Simulation summary

Task: estimate the r2SCAN+rVV10 result for CoSi2(110) [Fm-3m] on CuI(11-20) [P63mc] (remark: this method failed a lab check: work of separation).
Answer: interfacial work of separation 1.07 J/m²

Q: What does HSE06 + spin-orbit coupling give for an In0.3125Ga0.6875As0.75Sb0.25/InxAl1−xAs (x = 0.5625) heterostructure on a (001) InP substrate?
A: The conduction band offset ΔEc (positive if lower in In0.3125Ga0.6875As0.75Sb0.25) is 0.290 eV, the valence band offset ΔEv (positive if lower in In0.5625Al0.4375As) is 0.509 eV, the computed bandgap of In0.3125Ga0.6875As0.75Sb0.25 is 0.495 eV and the computed bandgap of In0.5625Al0.4375As is 1.29 eV.

Task: estimate the a learned potential, on a structure that it relaxed and DFT didn't result for PbHf2O6 (lead hafnium oxide) in P42/mnm, tetragonal (partner: Ag(001)).
Answer: ML force field W_adh for the interface with Ag(001) (MLFF-optimised structure, not re-optimised by DFT) 1.38 J/m²

Task: estimate the r2SCAN+rVV10 with HSE06 band edges result for NdOCl(001) [P4/nmm]/BaTiO3(100) [Amm2] (remark: 4f levels left out).
Answer: valence band offset ΔEv (positive if lower in BaTiO3) -1.26 eV and conduction band offset ΔEc (positive if lower in BaTiO3) 1.16 eV

Q: What does r2SCAN+rVV10 give for KBr(100) [Fm-3m] on Ba3GeO(010) [Pnma]?
A: The interfacial work of separation is 0.387 J/m², the d_min (film–substrate) is 2.65 Å and the dipole-induced potential shift at the interface is 0.0137 eV.

Q: What does r2SCAN+rVV10 with HSE06 band edges give for Fm-3m LiBr(100) on I4/mmm BaO2(001), fit 2?
A: The valence band offset ΔEv (positive if lower in BaO2) is -0.941 eV and the conduction band offset ΔEc (positive if lower in BaO2) is 1.33 eV.

Task: estimate the r2SCAN+rVV10 result for FeAl3Si2(001) [Pbcn] on SiB3(100) [Imma].
Answer: d_min (film–substrate) 2.15 Å and dipole-induced potential shift at the interface -0.913 eV

Task: estimate the r2SCAN+rVV10 result for Fm-3m KBr(110) on F-43m InSb(110), fit 2.
Answer: interfacial work of separation 0.467 J/m², d_min (film–substrate) 2.92 Å and dipole-induced potential shift at the interface -1.45 eV

Q: What does r2SCAN+rVV10 give for the Cu3Au(111)–ML PtSe2 interface?
A: The unrelaxed work of adhesion is 0.926 J/m², the vertical separation dz at the interface is 2.49 Å, the work function Φ of the contact is 5.20 eV and the change in vacuum level upon adsorption of the 2D material is -0.361 eV.

Q: What does r2SCAN+rVV10 give for Cr(110) on MgF2(101) (rutile structure)?
A: The film–substrate separation is 1.92 Å.

Q: What does a dielectric-dependent hybrid + spin-orbit coupling give for β-Al0.5In0.25Ga1.25O3/β-Al0.5Ga1.5O3 on β-Al0.5In0.25Ga1.25O3(001)?
A: The conduction band offset ΔEc (positive if lower in β-Al0.5In0.25Ga1.25O3) is 0.177 eV, the computed bandgap of β-Al0.5In0.25Ga1.25O3 is 5.11 eV and the computed bandgap of β-Al0.5Ga1.5O3 is 5.29 eV.

Q: What does r2SCAN+rVV10 give for TiAlN2(001) [P4/mmm] [rock salt (100)] on NaF(100) [Fm-3m]?
A: The d_min (film–substrate) is 2.39 Å and the dipole-induced potential shift at the interface is 0.910 eV.

Q: What does r2SCAN+rVV10 with HSE06 band edges give for MgCN2(01-12) [R-3m]/CaMg2N2(10-11) [P-3m1]?
A: The valence band offset ΔEv (positive if lower in CaMg2N2) is -2.00 eV and the conduction band offset ΔEc (positive if lower in CaMg2N2) is -0.276 eV.

Task: estimate the r2SCAN+rVV10 result for Fm-3m Au(111) on P31c Si3N4(10-10).
Answer: d_min (film–substrate) 2.05 Å and dipole-induced potential shift at the interface -0.00109 eV

Task: estimate the r2SCAN with HSE06 band edges result for Pd deposited on ZnTe(001) (remark: this method failed a lab check: a barrier's change between two contacts on one III–V crystal; this method failed a lab check: a barrier's change between two nitrides or other such compounds on Si or Ge).
Answer: electron barrier height 1.26 eV and hole barrier height 0.698 eV

Task: estimate the r2SCAN+rVV10 with HSE06 band edges result for ZnO(11-20) [P63mc]/Ba5Nb4O15(0001) [P-3m1].
Answer: valence band offset ΔEv (positive if lower in Ba5Nb4O15) 0.973 eV and conduction band offset ΔEc (positive if lower in Ba5Nb4O15) -0.606 eV

Q: What does r2SCAN+rVV10 give for Ga4GeO8(001) [C2/m] on TaRuSb(110) [F-43m]?
A: The interfacial work of separation is 2.60 J/m², the d_min (film–substrate) is 1.90 Å and the dipole-induced potential shift at the interface is 1.19 eV.

Q: What does r2SCAN+rVV10 give for the W(110)–HfO2(101) (tetragonal zirconia structure) interface?
A: The film–substrate separation is 1.63 Å.

Q: What does r2SCAN+rVV10 give for F-43m CdS(110) on Cmc21 BaZnF4(010)?
A: The interfacial work of separation is 0.683 J/m², the d_min (film–substrate) is 2.37 Å and the dipole-induced potential shift at the interface is 0.977 eV.

Q: What does DFT (r2SCAN) give for an AuW gate on ZrO2 (remark: a learned potential made the glass)?
A: The work function of the separated electrode is 4.54 eV and the unrelaxed W_sep is 1.25 J/m².

Task: estimate the r2SCAN+rVV10 result for KO(111) [Cmce] on PtS2(0001) [P-3m1].
Answer: interfacial work of separation 0.423 J/m², d_min (film–substrate) 3.11 Å and dipole-induced potential shift at the interface -3.02 eV

Q: What does DFT (r2SCAN) give for BaCuAlSi2S7 in P31?
A: The ΔHf is -1.13 eV/atom.

Q: What does r2SCAN+rVV10 with HSE06 band edges give for R-3 BaSnF6(01-12) on Ia-3 Lu2O3(110)?
A: The valence band offset ΔEv (positive if lower in Lu2O3) is -3.77 eV and the conduction band offset ΔEc (positive if lower in Lu2O3) is -1.73 eV.

Q: What does r2SCAN+rVV10 with HSE06 band edges give for SnO2(110) [P42/mnm]/CsHgF3(100) [Pm-3m], fit 2?
A: The valence band offset ΔEv (positive if lower in CsHgF3) is -0.264 eV and the conduction band offset ΔEc (positive if lower in CsHgF3) is 0.258 eV.

Q: What does DFT (r2SCAN) give for CaTi3N4 (calcium titanium nitride) in R-3m, rhombohedral?
A: The ΔHf is -1.78 eV/atom.

Task: estimate the r2SCAN+rVV10 result for Fm-3m NaF(100) on I4/mmm Ba2ZrS4(001).
Answer: interfacial work of separation 0.378 J/m², d_min (film–substrate) 2.78 Å and dipole-induced potential shift at the interface -0.895 eV

Q: What does r2SCAN+rVV10 give for CaF2(111) [Fm-3m] on CdCl2(0001) [R-3m], fit 2?
A: The interfacial work of separation is 0.180 J/m², the d_min (film–substrate) is 2.99 Å and the dipole-induced potential shift at the interface is 0.0863 eV.

Task: estimate the r2SCAN+rVV10 with HSE06 band edges result for F-43m AgI(110) on Pn-3m SiC2N4(110).
Answer: valence band offset ΔEv (positive if lower in SiC2N4) 1.14 eV and conduction band offset ΔEc (positive if lower in SiC2N4) -2.15 eV

Q: What does r2SCAN+rVV10 give for Im-3m Cr(100) on Fm-3m CaS(100)?
A: The d_min (film–substrate) is 3.03 Å and the dipole-induced potential shift at the interface is 1.72 eV.

Task: estimate the r2SCAN+rVV10 with HSE06 band edges result for a WC(10-10) [P-6m2]/Ge(100) [Fd-3m] Schottky contact (remark: this method failed a lab check: a barrier's change between two metals on one substrate).
Answer: electron barrier height 0.589 eV and hole barrier height 0.0820 eV

Q: What does r2SCAN+rVV10 give for Pnma NaMgF3(010) on Pbcn BiVO4(010)?
A: The interfacial work of separation is 1.14 J/m², the d_min (film–substrate) is 2.11 Å and the dipole-induced potential shift at the interface is -0.217 eV.

Q: What does r2SCAN+rVV10 with HSE06 band edges give for NiBr2(0001) [R-3m]/SbI3(0001) [R-3]?
A: The valence band offset ΔEv (positive if lower in SbI3) is -0.998 eV and the conduction band offset ΔEc (positive if lower in SbI3) is 0.0944 eV.